DFT results

| Formula | Symmetry | Case | Functional | Remark | Result |
|---|---|---|---|---|---|
| cubic HfRuCoAl | F-43m | Zn_{Al} defect, substitution level 1/8 | LDA | doubtful: it includes the strain energy of another functional's geometry | energy of substitution 1.35 eV |
| tetragonal DyCoGa5 | P4/mmm | v_{Ga}⁰ defect (12-fold site), pure-element reservoirs, 28-atom supercell | r2SCAN | doubtful: the cells may be in different spin or electronic states, so their differences needn't come from the stated change | E_form 0.10 eV |
| orthorhombic Ti2VSi2Ge (100) | Cmmm | 10.6 Å thin film | PBEsol | - | surface energy γ 1.73 J/m² |
| SrCo2Zn3 | P6/mmm | neutral Sr vacancy, 36-atom cell | r2SCAN+rVV10 | doubtful | total magnetic moment per cell 0.102 μ_B; max. atomic spin moment ms 1.600 μ_B |
| tetragonal Ba2F2BrI | P4mm | S_{Br} defect, substitution level 1/4 | HSE06 | - | calculated largest gap near EF 3.097 eV; calculated E_LUMO − E_HOMO 2.076 eV; total magnetic moment per cell 1 μ_B |
| monoclinic InGa5AlSb7 | Cm | Al_{i}⁰ defect, pure-element reservoirs, 28-atom supercell | MS0 | doubtful: it includes the strain energy of another functional's geometry | E_form 2.06 eV |
| Cu3Ga3Se2Te4 | C2 | - | revPBE0 | - | calculated largest gap near EF 1.940 eV; calculated E_LUMO − E_HOMO 1.940 eV |
| monoclinic LiTiP2O7 | P21 | As_{P} defect (site 2 of 2), substitution level 1/8 | HSE06 | - | calculated E_LUMO − E_HOMO 2.074 eV; total magnetic moment per cell 2 μ_B; max. atomic spin moment ms 0.767 μ_B |
| monoclinic IrSbAs (001) | P21/c | 5.9 Å thin film | HSE06 | doubtful | WF 4.61 eV |
| rhombohedral Cd4HgS3Se2 | R3m | - | PBEsol | - | calculated direct gap Eg,dir 0.251 eV |
| tetragonal Hf4CuZn (110) | P4/mmm | 8.9 Å thin film | TM | - | WF 4.19 eV |
| orthorhombic Ta12AgIr14 | Fmm2 | - | HSE06 | - | density of states N(E) averaged over approximately EF ± 0.4 eV 0.520 states/eV per atom |
| orthorhombic WAl3 | Pmm2 | v_{W}⁰ defect, W-rich case, periodic cell with 32 atoms | mBEEF | doubtful: it includes the strain energy of another functional's geometry | E_form 1.53 eV |
| trigonal K2MgCoH6 | P-3m1 | - | HSE06 | - | calculated band gap Eg 0.00 eV |
| orthorhombic V2Cr2GaSe8 (110) | Imm2 | 15.1 Å thin film | HSE06 | - | calculated band gap Eg 1.17 eV |
| KBiSeTe | R3m | P substituting for Se, 1 in 7 | PBEsol | - | energy of substitution 2.24 eV |
| orthorhombic CsNaC2 | Pbcm | - | r2SCAN | - | lattice parameter a 8.318 Å; unit-cell parameter b 6.906 Å; c-axis lattice parameter 6.517 Å |
| monoclinic Rb2Cd2OSe2 | C2/m | - | PBEsol | - | volume per atom 26.5 Å³/atom |
| tetragonal Ir2CoNi (100) | I-4m2 | 7.2 Å thin film | HSEsol | - | net magnetic moment μ 0.93 μ_B/atom |
| Cu2InO4 | I41/a | neutral In-on-Cu antisite, 28-atom cell, from the pure elements | PET-OMat-S (machine-learned potential) | - | E_form -0.88 eV |
| tetragonal Hg4ZnS5 | I-4m2 | - | SevenNet-0+D3(BJ) (machine-learned potential) | - | bulk modulus 57 GPa |
| Ta4Mo2C5 | C2 | - | HSE06 | doubtful: it includes the strain energy of another functional's geometry | ΔE_mix vs. C2/m Mo6C5 and C2/m Ta6C5 -16.68 meV/atom |
| tetragonal Fe2TlS2 | I4/mmm | Mn_{Fe} defect, substitution level 1/10 | PBEsol | - | density of states N(E) averaged over approximately EF ± 0.4 eV 0.420 states/eV per atom |
| orthorhombic NbRhPt3 (001) | Cmcm | 5.8 Å thin film | PBEsol | - | density of states N(E) averaged over approximately EF ± 0.2 eV 0.908 states/eV per atom |